DFT results

## amorphous ternary oxide containing indium and gallium in a mole ratio of 1 to 2, O atom (bonded to 3 Ga; 3.45 Å from the defect) at interstitial H (charge +1; as a hydroxyl; nearest metals Ga at 2.4 Å, Ga at 2.5 Å, In at 2.6 Å, In at 2.9 Å and In at 3.1 Å)
r2SCAN meta-GGA results
remark: such values missed their lab check; a learned potential made the glass
¹⁷O quadrupole coupling constant (C_Q): 4.55 MHz
electric-field-gradient (EFG) asymmetry η: 0.41

## amorphous InGaZnO4, O atom (bonded to 2 In and 1 Ga at 1.80 to 2.13 Å), defect-free, quenched sample 5
r2SCAN meta-GGA results
remark: such values missed their lab check; a learned potential made the glass; the sign means little, as η is near 1
¹⁷O quadrupole coupling constant (C_Q): -4.45 MHz
electric-field-gradient (EFG) asymmetry η: 1

## amorphous oxide with a metal composition of In:Ga:Zn = 1:1:4, O atom (bonded to 1 In, 1 Ga and 1 Zn at 1.82 to 2.16 Å), pristine structure from quench run 3
LAK on r2SCAN geometries results
remark: such values missed their lab check; a learned potential made the glass; the sign means little, as η is near 1
¹⁷O quadrupole coupling constant (C_Q): 4.45 MHz

## amorphous oxide with a metal composition of In:Ga:Zn = 3:1:2, O atom (bonded to 2 In and 1 Ga; 3.08 Å from the defect) at interstitial H (charge +1; as a hydroxyl; nearest metals Zn at 2.4 Å, In at 2.5 Å, In at 2.7 Å, Ga at 3.0 Å and In at 3.0 Å)
LAK on r2SCAN geometries results
remark: such values missed their lab check; a learned potential made the glass
¹⁷O quadrupole coupling constant (C_Q): 4.68 MHz

## amorphous ternary oxide containing indium and gallium in a mole ratio of 1 to 5, O atom (bonded to 2 In and 2 Ga at 1.87 to 2.57 Å), pristine structure from quench run 2
LAK on r2SCAN geometries results
remark: such values missed their lab check; a learned potential made the glass
¹⁷O quadrupole coupling constant (C_Q): 3.17 MHz

## amorphous In-Ga-Zn oxide (In:Ga:Zn = 5:1:6), O atom (bonded to 1 In, 1 Ga and 1 Zn; 2.83 Å from the defect) at an O vacancy holding one H (charge +1; as H on metal; the missing O was bonded to 1 In, 1 Ga and 2 Zn; nearest metals Zn at 1.9 Å, In at 2.0 Å, Ga at 2.9 Å, Zn at 3.5 Å and Zn at 3.6 Å)
HSE06 on r2SCAN geometries results
remark: such values missed their lab check; a learned potential made the glass; includes a lasting rearrangement of the glass
¹⁷O quadrupole coupling constant (C_Q): 3.43 MHz

## amorphous oxide with a metal composition of In:Ga:Zn = 1:3:6, O atom (bonded to 1 In, 1 Ga and 2 Zn; 3.13 Å from the defect) at an O vacancy (charge +2; the missing O was bonded to 1 In, 1 Ga and 1 Zn; nearest metals Ga at 2.3 Å, Zn at 2.4 Å, In at 2.5 Å, Ga at 2.7 Å and Zn at 3.2 Å)
r2SCAN meta-GGA results
remark: such values missed their lab check; a learned potential made the glass
¹⁷O quadrupole coupling constant (C_Q): -3.55 MHz
electric-field-gradient (EFG) asymmetry η: 0.88

## amorphous oxide with a metal composition of In:Ga:Zn = 5:1:3, O atom (bonded to 2 In and 2 Zn; 3.63 Å from the defect) at an O vacancy (charge +2; the missing O was bonded to 3 In and 1 Zn; nearest metals In at 2.3 Å, In at 2.3 Å, Zn at 2.6 Å, In at 2.6 Å and In at 3.7 Å)
r2SCAN meta-GGA results
remark: such values missed their lab check; a learned potential made the glass
¹⁷O quadrupole coupling constant (C_Q): 2.78 MHz
electric-field-gradient (EFG) asymmetry η: 0.38

## amorphous oxide with a metal composition of In:Ga:Zn = 4:2:3, O atom (bonded to 2 In and 1 Ga at 1.88 to 2.26 Å), pristine structure from quench run 6
HSE06 on r2SCAN geometries results
remark: such values missed their lab check; a learned potential made the glass
¹⁷O quadrupole coupling constant (C_Q): 3.64 MHz

## amorphous oxide with a metal composition of In:Ga:Zn = 3:2:1, O atom (bonded to 2 In and 1 Ga; 2.87 Å from the defect) at an O vacancy holding two H (charge 0; as two H on metals; the missing O was bonded to 2 In, 1 Ga and 1 Zn; nearest metals Zn at 1.9 Å, Ga at 2.1 Å, In at 2.5 Å, In at 3.1 Å and In at 3.6 Å)
HSE06 on r2SCAN geometries results
remark: such values missed their lab check; a learned potential made the glass
¹⁷O quadrupole coupling constant (C_Q): 5.36 MHz

## amorphous In-Ga oxide (In:Ga = 3:1), O atom (bonded to 2 In and 1 Ga at 1.83 to 2.16 Å) (the lower in coupling of 2 such), defect-free, quenched sample 4
r2SCAN meta-GGA results
remark: such values missed their lab check; a learned potential made the glass
¹⁷O quadrupole coupling constant (C_Q): 3.99 MHz
electric-field-gradient (EFG) asymmetry η: 0.50

## amorphous oxide with a metal composition of In:Ga:Zn = 1:2:1, O atom (bonded to 3 In and 1 Zn; 3.90 Å from the defect) at interstitial H (charge -1; as a hydroxyl; nearest metals In at 2.5 Å, In at 2.6 Å, In at 2.6 Å, Ga at 2.9 Å and In at 3.0 Å)
HSE06 on r2SCAN geometries results
remark: such values missed their lab check; a learned potential made the glass; it may ionize in a larger cell; metals trap two of the electrons, and in HSE06 such forms are almost never as stable as charge +1; includes a lasting rearrangement of the glass
¹⁷O quadrupole coupling constant (C_Q): -1.48 MHz

## amorphous In-Zn oxide (In:Zn = 1:5), O atom (bonded to 4 Zn; 3.90 Å from the defect) at an O vacancy holding two H (charge +2; as one H on metal and a hydroxyl; the missing O was bonded to 3 In; nearest metals In at 2.1 Å, In at 2.2 Å, In at 2.9 Å, Zn at 3.5 Å and In at 3.6 Å)
HSE06 on r2SCAN geometries results
remark: such values missed their lab check; a learned potential made the glass
¹⁷O quadrupole coupling constant (C_Q): 2.06 MHz

## amorphous oxide with a metal composition of In:Ga:Zn = 2:1:2, O atom (bonded to 3 In and 1 Ga at 2.09 to 2.27 Å), pristine structure from quench run 1
r2SCAN meta-GGA results
remark: such values missed their lab check; a learned potential made the glass
¹⁷O quadrupole coupling constant (C_Q): 3.88 MHz
electric-field-gradient (EFG) asymmetry η: 0.28

## amorphous ternary oxide containing indium and zinc in a mole ratio of 1 to 3, O atom (bonded to 4 Zn at 1.91 to 2.07 Å), pristine structure from quench run 3
HSE06 on r2SCAN geometries results
remark: such values missed their lab check; a learned potential made the glass
¹⁷O quadrupole coupling constant (C_Q): 1.58 MHz

## amorphous oxide with a metal composition of In:Ga:Zn = 1:3:2, O atom (bonded to 3 Ga; 2.70 Å from the defect) at an O vacancy holding one H (charge +1; as H on metal; the missing O was bonded to 3 Ga; nearest metals Ga at 1.7 Å, Ga at 2.0 Å, Ga at 2.2 Å, Ga at 3.5 Å and Ga at 3.5 Å)
r2SCAN meta-GGA results
remark: such values missed their lab check; a learned potential made the glass; the sign means little, as η is near 1
¹⁷O quadrupole coupling constant (C_Q): 3.67 MHz
electric-field-gradient (EFG) asymmetry η: 0.93

## amorphous ternary oxide containing indium and zinc in a mole ratio of 2 to 1, O atom (bonded to 4 In; 3.67 Å from the defect) at an O vacancy holding one H (charge +1; as H on metal; the missing O was bonded to 3 In and 1 Zn; nearest metals Zn at 2.2 Å, In at 2.2 Å, In at 2.3 Å, In at 2.3 Å and Zn at 3.4 Å)
r2SCAN meta-GGA results
remark: such values missed their lab check; a learned potential made the glass
¹⁷O quadrupole coupling constant (C_Q): 3.64 MHz
electric-field-gradient (EFG) asymmetry η: 0.77

## amorphous oxide with a metal composition of In:Ga:Zn = 10:1:1, O atom (bonded to 3 In and 1 Zn at 2.13 to 2.28 Å), pristine structure from quench run 2
HSE06 on r2SCAN geometries results
remark: such values missed their lab check; a learned potential made the glass
¹⁷O quadrupole coupling constant (C_Q): 4.65 MHz

## amorphous oxide with a metal composition of In:Ga:Zn = 1:1:2, O atom (bonded to 2 In and 1 Ga; 2.77 Å from the defect) at interstitial H (charge -1; as a hydroxyl; nearest metals Zn at 2.3 Å, In at 2.5 Å, In at 2.8 Å, Zn at 2.8 Å and Ga at 3.1 Å)
HSE06 on r2SCAN geometries results
remark: such values missed their lab check; a learned potential made the glass; it may ionize in a larger cell; metals trap two of the electrons, and in HSE06 such forms are almost never as stable as charge +1; includes a lasting rearrangement of the glass
¹⁷O quadrupole coupling constant (C_Q): 4.59 MHz

## amorphous ternary oxide containing gallium and zinc in a mole ratio of 1 to 5, O atom (bonded to 1 Ga and 2 Zn; to 1 Ga and 3 Zn without the defect; 3.04 Å from the defect) at interstitial H (charge -1; as H on metal; nearest metals Zn at 1.7 Å, Zn at 2.0 Å, Zn at 2.2 Å, Zn at 3.0 Å and Ga at 3.2 Å)
r2SCAN meta-GGA results
remark: such values missed their lab check; a learned potential made the glass; usually not the lowest form at this charge
¹⁷O quadrupole coupling constant (C_Q): 2.97 MHz
electric-field-gradient (EFG) asymmetry η: 0.68

## amorphous oxide with a metal composition of In:Ga:Zn = 2:3:1, O atom (bonded to 2 Ga and 1 Zn at 1.78 to 2.00 Å), pristine structure from quench run 1
r2SCAN meta-GGA results
remark: such values missed their lab check; a learned potential made the glass
¹⁷O quadrupole coupling constant (C_Q): -3.81 MHz
electric-field-gradient (EFG) asymmetry η: 0.75

## amorphous In-Ga oxide (In:Ga = 1:1), O atom (bonded to 2 In and 2 Ga; 3.14 Å from the defect) at interstitial H (charge +1; as a hydroxyl; nearest metals Ga at 2.5 Å, Ga at 2.6 Å, In at 2.7 Å, In at 3.0 Å and In at 3.0 Å)
HSE06 on r2SCAN geometries results
remark: such values missed their lab check; a learned potential made the glass
¹⁷O quadrupole coupling constant (C_Q): 2.54 MHz

## amorphous Ga-Zn oxide (Ga:Zn = 5:1), O atom (bonded to 3 Ga; 3.23 Å from the defect) at an O vacancy holding two H (charge +2; as one H on metal and a hydroxyl; the missing O was bonded to 2 Ga and 2 Zn; nearest metals Ga at 1.8 Å, Zn at 2.2 Å, Ga at 2.3 Å, Zn at 2.5 Å and Ga at 3.2 Å)
LAK on r2SCAN geometries results
remark: such values missed their lab check; a learned potential made the glass
¹⁷O quadrupole coupling constant (C_Q): 4.63 MHz

## amorphous In-Zn oxide (In:Zn = 1:2), O atom (bonded to 2 In and 3 Zn; 3.41 Å from the defect) at interstitial H (charge -1; as a hydroxyl; nearest metals Zn at 2.5 Å, Zn at 2.5 Å, Zn at 2.6 Å, Zn at 2.6 Å and In at 2.7 Å)
LAK on r2SCAN geometries results
remark: such values missed their lab check; a learned potential made the glass; it may ionize in a larger cell; metals trap two of the electrons, and in HSE06 such forms are almost never as stable as charge +1
¹⁷O quadrupole coupling constant (C_Q): 2.69 MHz